Calculated properties

When thermal ALD of NiSi on Ni/Si-terminated NiSi(111) from Ni(iPr-amd)2, then SiH3Cl (doses: 10 Pa for 2 s then 100 Pa for 10 s, with 5 s purges, iPr-amd: N,N'-diisopropylacetamidinate) is calculated with a mean-field microkinetic model on optB88-vdW//rev-vdW-DF2 (worse than guessing on published processes) (remark: this model missed its lab check; growth from the precursor alone may be false; the precursor already loosens a ligand as it lands; the model has no sink for the precursor's carbon, so any that stays limits growth; some by-products' volatility is assumed; no growth of NiSi, with solid C favoured; that may be false, as this functional puts deposition too far uphill), the net Ni growth per cycle (100 °C) is 0.00 atoms/nm² and the net Si growth per cycle (100 °C) is 0.00 atoms/nm².
When thermal ALD of Ni on Ni(111) using nickelocene followed by N2H4 (doses: 10 Pa for 2 s then 100 Pa for 10 s, with 5 s purges) is calculated with a mean-field microkinetic model on optB88-vdW//rev-vdW-DF2 (worse than guessing on published processes) (remark: this model missed its lab check; the model has no sink for the precursor's carbon, so any that stays limits growth; saturation is unsure, as dense layers rebuild the surface; self-limited growth), the net Ni growth per cycle (400 °C) is 1.7 atoms/nm².
When the Ni2Si thermal ALD recipe (first pulse: Ni(CO)4, second pulse: SiH2Cl2, substrate: Ni-terminated δ-Ni2Si(100), axis convention: b < a < c) (doses: 10 Pa for 2 s then 100 Pa for 10 s, with 5 s purges) is calculated with a mean-field microkinetic model on RPBE//rev-vdW-DF2 (worse than guessing on published processes) (remark: this model missed its lab check; growth from the precursor alone may be false; the model has no sink for the precursor's carbon, so any that stays limits growth; some by-products' volatility is assumed; unlimited, CVD-like growth from an endless supply of gas), the net Ni growth per cycle (100 °C) is 87 atoms/nm², the net Si growth per cycle (100 °C) is 49 atoms/nm² and the net Ni growth per cycle (200 °C) is 1700 atoms/nm².